Calculated properties

PbSrNb2O6 in P4/mmm, -2.4% biaxial strain in the (001) plane by DFT (PBE) => electronic DOS in a window of about ±0.2 eV centered on the Fermi energy 0.302 states/eV per atom, total energy per atom referenced to zero strain 18.79 meV/atom, average in-plane normal stress (+ tensile, − compressive) -9.871 GPa
lanthanum diiodide (LaI₂), atomically thin sheet, +3.2% equibiaxial in-plane strain by DFT (PBEsol) => electronic DOS in a window of about ±0.2 eV centered on the Fermi energy 0.427 states/eV per atom, total energy per atom referenced to zero strain 21.62 meV/atom, average in-plane stress (tensile positive) 2.047 N/m
TmAg2In in Fm-3m by r2SCAN meta-GGA => electronic DOS in a window of about ±0.2 eV centered on the Fermi energy 2.335 states/eV per atom, mean carrier speed at the Fermi energy 1.441 10⁵ m/s, electron spin polarization in an energy window around EF -83.31 %, largest local spin magnetic moment μ_spin 1.548 μ_B
PtNi2 in I4/mmm, on the lattice of FeNi2 by rev-vdW-DF2 => electronic DOS in a window of about ±0.2 eV centered on the Fermi energy 1.520 states/eV per atom, mean carrier speed at the Fermi energy 3.043 10⁵ m/s, electron spin polarization in an energy window around EF -56.61 %, largest local spin magnetic moment μ_spin 0.586 μ_B
Ta₂CuAl₅ in P4/mmm, in the unit cell of Mo₂CuAl₅ by DFT (PBEsol) => electronic DOS in a window of about ±0.2 eV centered on the Fermi energy 0.548 states/eV per atom
SbVS₄ in P6̄m2 by DFT-LDA => electronic DOS in a window of about ±0.2 eV centered on the Fermi energy 0.682 states/eV per atom, electron spin polarization in an energy window around EF -19.81 %, largest local spin magnetic moment μ_spin 0.467 μ_B
molybdenum phosphide (MoP) in P6̄m2, at 2.5 GPa by DFT-LDA => electronic DOS in a window of about ±0.2 eV centered on the Fermi energy 0.368 states/eV per atom, mean carrier speed at the Fermi energy 6.512 10⁵ m/s
PdNiSi₄ in R3̄m by r2SCAN meta-GGA => electronic DOS in a window of about ±0.2 eV centered on the Fermi energy 0.313 states/eV per atom
Ca₃Hf₃Sn₂C₂ in P4̄m2 by DFT (PBEsol) => electronic DOS in a window of about ±0.2 eV centered on the Fermi energy 0.510 states/eV per atom
Ag3As in Pmm2 by SCAN => electronic DOS in a window of about ±0.2 eV centered on the Fermi energy 0.302 states/eV per atom, mean carrier speed at the Fermi energy 7.609 10⁵ m/s
AlCoPtNi in Pmmm by DFT (PBE) => electronic DOS in a window of about ±0.2 eV centered on the Fermi energy 1.011 states/eV per atom, mean carrier speed at the Fermi energy 2.358 10⁵ m/s, electron spin polarization in an energy window around EF -60.38 %, largest local spin magnetic moment μ_spin 1.285 μ_B
TaSnSe₄, atomically thin sheet, uniaxially strained by -3% along a shortest lattice vector by DFT (PBE) => electronic DOS in a window of about ±0.2 eV centered on the Fermi energy 0.376 states/eV per atom, total energy per atom referenced to zero strain 5.751 meV/atom, uniaxial membrane stress (negative in compression) -1.500 N/m
TiW in Pm-3m, +1.2% uniaxial strain along [111] by r2SCAN meta-GGA => electronic DOS in a window of about ±0.2 eV centered on the Fermi energy 1.611 states/eV per atom, mean carrier speed at the Fermi energy 4.607 10⁵ m/s, total energy per atom referenced to zero strain 1.150 meV/atom, longitudinal stress in uniaxial tension (+) or compression (−) 1.993 GPa
ZrTaInC in P-6m2 by LAK => electronic DOS in a window of about ±0.2 eV centered on the Fermi energy 0.353 states/eV per atom
δ-TiH2 in Fm-3m by r2SCAN meta-GGA (remark: doubtful: the average over energy may be far from the value at the Fermi level itself, and can even change the other way) => electronic DOS in a window of about ±0.2 eV centered on the Fermi energy 0.550 states/eV per atom
hexagonal nickel(II) sulfide, -1.2% biaxial strain parallel to (0001) by DFT (PBEsol) => electronic DOS in a window of about ±0.2 eV centered on the Fermi energy 0.599 states/eV per atom, mean carrier speed at the Fermi energy 3.606 10⁵ m/s, total energy per atom referenced to zero strain 3.007 meV/atom, average in-plane normal stress (+ tensile, − compressive) -3.017 GPa